Formula  Case  Theory  Remark  Fraction of reflected electrons that keep their in-plane wavevector  Fraction of electrons reflected into another band
CsCl-type OsAl(110) + 7.9 O/nm² (random deposition, annealed)  2-sample average, 102 Å² lateral cell  r²SCAN  not checked against measurements; the bare face reconstructs in this cell  0.61  0.37
I4/mmm Pt2Si(112) with one adsorbed Cl atom per cell  slab cell with in-plane area A = 137 Å^2  r²SCAN  not checked against measurements  0.70  0.35
fcc Al(100) after random deposition of 15.7 O atoms per nm² and a subsequent anneal  2-sample average, 128 Å² lateral cell  r²SCAN  not checked against measurements  0.51  0.09
fcc Ir(100) roughened by a compact island of about half a monolayer of its own atoms  slab cell with in-plane area A = 118 Å^2  r²SCAN  not checked against measurements  0.32  0.44
C54 TiSi2(001) roughened by 0.5 monolayer of its own atoms on random lattice sites  mean of 2 samples, 157 Å² surface cell, with a the shortest axis and c the longest  r²SCAN  not checked against measurements; the bare face reconstructs in this cell  0.33  0.51
annealed hcp Ru(0001) surface with 7.9 randomly deposited O atoms per nm²  2-sample average, 101 Å² lateral cell  r²SCAN  not checked against measurements  0.19  0.62
CsCl-type ScAl(110) with one adsorbed F atom per cell  128 Å² surface cell  r²SCAN  not checked against measurements; the bare face reconstructs in this cell  0.84  0.06
bcc Mo(211) slab with one Si adsorbate atom per surface supercell  slab cell with in-plane area A = 146 Å^2  r²SCAN  not checked against measurements  0.66  0.29
CsCl-type IrAl(110) under a thin melt-quenched Ta layer  layer of 26 atoms per nm², mean of 2 samples, 101 Å² surface cell  r²SCAN  not checked against measurements; a learned potential made the layer; so thin a layer can crystallize, which makes the result depend on the cell; a wider cell would probably scatter more  0.81  0.09
bcc molybdenum (110) surface beneath a thin TaN film quenched from the melt  overlayer of 45 atoms/nm², configurational average (n = 2), 112 Å² surface supercell  r²SCAN  not checked against measurements; a learned potential made the layer  0.29  0.44
single chlorine atom per cell adsorbed on the (110) face of fluorite-phase AuAl2  slab cell with in-plane area A = 153 Å^2  r²SCAN  not checked against measurements; the bare face reconstructs in this cell  0.80  0.21
D513 Ni2Al3(11-20) with one adsorbed O atom per cell  slab cell with in-plane area A = 135 Å^2  r²SCAN  not checked against measurements  0.73  0.25
RuAl(110) (CsCl structure type) with a single H atom adsorbed per surface supercell  slab cell with in-plane area A = 101 Å^2  r²SCAN  not checked against measurements  0.92  0.31
bcc W(110) slab with one Si adsorbate atom per surface supercell  slab cell with in-plane area A = 114 Å^2  r²SCAN  not checked against measurements  0.74  0.17
fcc Rh(111) after random deposition of 8.0 N atoms per nm² and a subsequent anneal  2-sample average, 100 Å² lateral cell  r²SCAN  not checked against measurements  0.37  0.53
D019 Al3Y(0001) with one adsorbed H atom per cell  slab cell with in-plane area A = 137 Å^2  r²SCAN  not checked against measurements  0.70  0.29
L12 Al3Lu(111) roughened by a half-monolayer strip of its own atoms between two straight steps  inter-step distance around 15.3 Å, slab cross-section 180 Å²  r²SCAN  not checked against measurements  0.35  0.35
CsCl-type NiAl(110) with one adsorbed N atom per cell  93 Å² surface cell  r²SCAN  not checked against measurements  0.64  0.03
hexagonal close-packed ruthenium (10-11) with a thin melt-quenched RuO2 cap layer  43 at./nm² overlayer, 2-sample average, termination with as-cut d12 = 0.34 Å, surface cell A = 105 Å²  r²SCAN  not checked against measurements; a learned potential made the layer  0.29  0.64
hexagonal close-packed ruthenium (0001) with a thin melt-quenched Al2O3 cap layer  overlayer of 49 atoms/nm², configurational average (n = 2), 101 Å² surface supercell  r²SCAN  not checked against measurements; a learned potential made the layer  0.56  0.37
CsCl-type RhAl(110) under a thin melt-quenched Al2O3 layer  layer of 50 atoms per nm², mean of 2 samples, 100 Å² surface cell  r²SCAN  not checked against measurements; a learned potential made the layer; a wider cell would probably scatter more  0.76  0.16
P-3m1 Pt2Al3(01-12) with 8.0 O atoms per nm², deposited at random and annealed  mean of 2 samples, 151 Å² surface cell  r²SCAN  not checked against measurements  0.44  0.58
bcc Mo(110) under a thin melt-quenched Ru layer  overlayer of 28 atoms/nm², configurational average (n = 2), 112 Å² surface supercell  r²SCAN  not checked against measurements; a learned potential made the layer; so thin a layer can crystallize, which makes the result depend on the cell; the samples are probably one ordered structure  0.57  0.19
bcc molybdenum (100) surface beneath a thin Si3N4 film quenched from the melt  overlayer of 48 atoms/nm², configurational average (n = 2), 159 Å² surface supercell  r²SCAN  not checked against measurements; a learned potential made the layer; the bare face reconstructs in this cell  0.42  0.41